hexagonal CoPd (11-20) in P-6m2, No. 187, 4.0 Å thin film | MEAM (force field) | surface energy 2.0 J/m2
Si, point defect V_Si^0, 32-site supercell | DFT (PBEsol) | mean outward shift of the defect site's first shell of neighbours -0.171 Å | largest shift of a host atom 0.171 Å
tetragonal Cs2FI in P4/mbm, No. 127 | HSE06@PBE | calculated band gap 4.2 eV
rhombohedral ordered GaP0.5Sb0.5 in R3m, No. 160, point defect V_Ga^0 (next to 1 P and 3 Sb), 32-atom simulation cell, with respect to the elemental phases | DFT (LDA) (remark: doubtful: it includes the strain energy of another functional's geometry) | defect formation energy 1.6 eV
monoclinic ordered Sn0.125Ge0.125Si0.75O2 in C2, No. 5 | RPBE | volume 15 Å³/atom
tetragonal ordered Hf0.5Zr0.5SiO4 in I-4m2, No. 119, point defect N_O (site 1 of 2), 4.17% N substitution | DFT (PBEsol) | net spin moment of the cell 1 μB | largest spin moment on one atom 0.271 μB
rhombohedral Zr4WC5 in R-3m, No. 166, point defect Zr_i^0, 30-atom simulation cell, with respect to the elemental phases | MACE-MPA-0 (machine-learned potential) | defect formation energy 5.3 eV
monoclinic MoP4 (001) in C2/c, No. 15, 8.2 Å thin film | DFT (PBE) | mean distance to the nearest neighbour 2.237 Å | distance between the film's outermost nuclei 6.517 Å | shortest distance between two atoms 2.202 Å